Simulation summary

orthorhombic NiAuIn in #74, uniaxial [010] strain of +3%, laterally clamped
functional: DFT (r2SCAN)
lowest optical phonon frequency at Γ (imaginary shown as negative): 21.82 1/cm

tetragonal V3HfCN3 in #107
functional: hybrid DFT (HSE06)
average volume per atom: 9.4 Å^3/atom

tetragonal MoPd4 in #87, (001) in-plane biaxial strain of +1%
functional: DFT (r2SCAN)
remark: without LO-TO splitting
highest phonon wavenumber at q = 0 (without LO–TO splitting): 211 1/cm

tetragonal LaAu2In2 in #139
functional: DFT (PBEsol)
stiffness matrix element C33: 129.7 GPa
stiffness matrix element C44: 27.97 GPa
polarization-averaged intraband plasma energy: 5.170 eV
intraband plasma energy for polarisation parallel to the basal plane: 5.623 eV
unscreened plasma frequency along c: 4.119 eV
direction-averaged ρλ: 13.43 10⁻¹⁶ Ω m²

Nb2WB6 in R-3m
functional: HISS+SOC
calculated energy gap: 0.00 eV

monoclinic ordered CsPbBr0.5Cl2.5 in #8
functional: DFT (r2SCAN)
E_f: -1.75 eV/atom

Hg2STe in R3m
functional: DFT (LDA)
average volume per atom: 29.0 Å^3/atom

rhombohedral Mn5Si in #155
functional: DFT (r2SCAN)
remark: doubtful
average volume per atom: 13.9 Å^3/atom

Co3InAl2 in P4/mmm
functional: PBEsol+SOC
mean density of states in a window of roughly ±0.2 eV centred on E_F: 0.497 states/eV per atom

orthorhombic ZnAlPO in #29
functional: AK13
average ε_∞: 5.570
orientationally averaged refractive index in the long-wavelength limit: 2.360

trigonal CdGeSeTe in #156
functional: rVV10
mean density of states in a window of roughly ±0.2 eV centred on E_F: 0.354 states/eV per atom

cubic Ti6PdPb in #200
functional: LAK
remark: doubtful: it includes the strain energy of another functional's geometry
E_f: -0.08 eV/atom

YHf2Rh3 in P4/mmm
functional: DFT (r2SCAN)
lowest optical phonon frequency at Γ (imaginary shown as negative): 52.77 1/cm

V2NbSb in Ama2
functional: DFT (PBEsol)
remark: doubtful
ρ(300 K): 99.2 μΩ cm

cubic Zr4GaN3 in #221
functional: DFT (PBEsol)
polycrystalline Poisson's ratio ν (Hill average): 0.262
polycrystalline longitudinal elastic wave velocity v_l: 6.979 km s⁻¹
S-wave velocity of the polycrystalline material: 3.964 km s⁻¹
Debye temperature from elastic constants: 547.3 K

tetragonal PdCu4 in #87
functional: DFT (PBEsol)
mean density of states in a window of roughly ±0.2 eV centred on E_F: 0.325 states/eV per atom
Voigt–Reuss–Hill shear modulus: 53.71 GPa
Young's modulus (Voigt–Reuss–Hill average): 146.2 GPa
stiffness matrix element C11: 234.8 GPa
stiffness matrix element C12: 135.9 GPa
stiffness matrix element C13: 156.7 GPa

tetragonal BeGa2SiN4 in #121, in the unit cell of BeAl2SiN4
functional: sX-LDA
calculated energy gap: 4.44 eV

1T-HfS2 in P-3m1
functional: GW (G0W0 from PBE)
calculated energy gap: 2.16 eV
experiment: band gap 1.96 eV (indirect)

Al4N3P in P3m1
functional: DFT (LDA)
E_f: -1.21 eV/atom

Zr4CdGa in I422, +1% uniaxial strain along [110]
functional: DFT (LDA)
calculated energy gap: 0.00 eV

rhombohedral LaAgSeTe in #166
functional: DFT (r2SCAN)
average volume per atom: 29.8 Å^3/atom

rhombohedral In4BNP4 in #160
functional: DFT (r2SCAN)
lowest optical phonon frequency at Γ (imaginary shown as negative): 39.59 1/cm

Ag4TeS7 in P1, +3.6% biaxial strain in the (001) plane, other dimensions held
functional: DFT (r2SCAN)
lowest optical phonon frequency at Γ (imaginary shown as negative): 22.51 1/cm
average ε_∞: 6.623
orientationally averaged refractive index in the long-wavelength limit: 2.574

tetragonal Tl2ZrBr5I in #107, in the unit cell of Cs2ZrBr5I
functional: GW (G0W0 from PBE)
calculated energy gap: 3.94 eV

monoclinic CoPt2Ni in #10
functional: SevenNet-l3i5 (machine-learned potential)
average volume per atom: 13.6 Å^3/atom

orthorhombic LaCoPt2Al2 in #66
functional: PET-OMat-S (machine-learned potential)
Voigt–Reuss–Hill shear modulus: 70.32 GPa
Young's modulus (Voigt–Reuss–Hill average): 179.4 GPa
largest normal-mode wavenumber at the simulation cell's Brillouin-zone center: 402.6 1/cm
polycrystalline Poisson's ratio ν (Hill average): 0.276
polycrystalline longitudinal elastic wave velocity v_l: 4.729 km s⁻¹
S-wave velocity of the polycrystalline material: 2.633 km s⁻¹

tetragonal CuGaCl4 in #82, (001) in-plane biaxial strain of +1%
functional: DFT (r2SCAN)
unit-cell parameter a: 5.514 Å
unit-cell parameter c: 10.05 Å
volumetric mass density: 2.989 g/cc
mean NN distance: 2.217 Å
shortest Ga–neighbor distance in the first coordination shell: 2.197 Å
maximum first-shell bond length around gallium: 2.197 Å

hexagonal Zn7Sb in #187
functional: DFT (PBEsol)
average volume per atom: 16.6 Å^3/atom

rhombohedral Ba2CoGa in #160
functional: rev-vdW-DF2
mean density of states in a window of roughly ±0.2 eV centred on E_F: 1.185 states/eV per atom

Ag2ZnTiTe4 in I-4
functional: BEEF-vdW
average volume per atom: 32.5 Å^3/atom

cubic Sc2SnSe4 in #227
functional: PET-MAD-S 1.6 (machine-learned potential)
B_0: 51 GPa

orthorhombic ordered InAs0.4Sb0.6 in #44
functional: DFT (PBEsol)
Debye temperature from elastic constants: 209.1 K